Simulation summary

crystal	symmetry	case	theory	result
β-beryllium monoxide	-	+2% [110] uniaxial strain, lateral dimensions fixed	DFT-LDA	lowest optical phonon at the zone centre (negative if imaginary) 188.1 cm⁻¹
BaClBr	P4/nmm	-	DFT (PBEsol)	lowest optical phonon at the zone centre (negative if imaginary) 58.58 cm⁻¹; mean lattice thermal conductivity at 300 K 1.948 W/(m K); lattice thermal conductivity across the c axis at 300 K 2.051 W/(m K); lattice thermal conductivity along the c axis at 300 K 1.743 W/(m K); mean lattice thermal conductivity at 300 K with a single isotope of each element 1.956 W/(m K)
Mo2W	No. 2	biaxially strained by -3% in the (010) plane	DFT (PBEsol)	lowest optical phonon at the zone centre (negative if imaginary) 126.8 cm⁻¹
InGa2PAs2	I-4m2	-	DFT (PBEsol)	lowest optical phonon at the zone centre (negative if imaginary) 55.08 cm⁻¹; mean lattice thermal conductivity at 300 K 16.88 W/(m K); lattice thermal conductivity across the c axis at 300 K 18.21 W/(m K); mean lattice thermal conductivity at 300 K with a single isotope of each element 17.00 W/(m K)